Calculated properties

Crystal, Space group, System, Theory, Remark, Result, lab value
tetragonal silica (SiO2), "I41/amd, tetragonal", -0.5% uniaxial strain along [100], HSE06 hybrid DFT, -, calculated band gap 7.44 eV, unstrained SiO2 (phase not stated): band gap 9.0 eV (300 K)
cubic Ga4Mn8Ta3Ti, "Pm-3m, cubic", -, r2SCAN meta-GGA, doubtful, density of states within about 0.4 eV of the Fermi level 0.601 states/eV per atom; spin polarisation near the Fermi level -10.09 %; largest spin moment on one atom 3.149 μB, -